Computed values

PBE+U run on orthorhombic Ta2FeCdO7 in Ima2, no. 46 finished: energy of formation = -2.7 eV per atom